Computed values

- cadmium mercury telluride CdHgTe2 (space group P3m1), -0.5% uniaxial strain parallel to [11-20]: Stillinger-Weber (force field) energy difference ΔE with respect to the unstrained lattice 0.123 meV atom⁻¹, σ_uniaxial (tensile > 0) -0.237 GPa
- NiSr2TeO6 (space group I4/m), -0.5% uniaxial strain parallel to [001]: GGA-PBE (remark: not the ground state) net spin moment 0.2 μB/atom
- ZrTi5 intermetallic (space group P-6m2), at 5 GPa: r²SCAN density of states within about 0.2 eV of the Fermi energy 0.838 states/eV per atom
- Ga2TeSe (space group P-6m2): PBE+D3(BJ) ΔEf -0.4 eV/atom